Computed values

Vacancy-mediated Ti diffusion in Pd2 Si1 [P-62m] (on Pd's site, paired with a vacancy of Pd) was studied in RPBE on r²SCAN geometries (remark: not checked against measurements; activation energies built on it missed their lab check), where its migration energy in the (001) plane equals 1.26 eV and its highest saddle-point energy for solute jumps, relative to the most stable solute–vacancy pair equals 1.26 eV.

Within LDA on r²SCAN+rVV10 geometries, a shorted capacitor of wurtzite Al0.67Sc0.33N (0001) between Pt(111) electrodes (8 cation planes thick, ordered alloy with zigzag chains of the rarer cation, fcc Pt strained to fit the film, abrupt single-domain model, polarized from bottom to top, with one added H atom in the layer of cation plane 2 from the bottom, one per 55 Å², neutral cell) (remark: not checked against measurements) is found to have an uncorrected formation energy of the extra H referenced to H2 at 0 K of 0.09 eV.